{"compound": "(10-10) Mo3Ti3Ge2Si surface", "space_group": "P-62m", "system": "thickness t = 12.0 Å", "method": "HSE06 hybrid DFT", "electronic DOS in a window of about ±0.2 eV centered on the Fermi energy [states/eV per atom]": 0.491}
{"compound": "(100) Al5Co2Hf surface", "space_group": "I4/mmm", "system": "thickness t = 5.9 Å", "method": "r2SCAN meta-GGA", "electronic DOS in a window of about ±0.2 eV centered on the Fermi energy [states/eV per atom]": 0.860}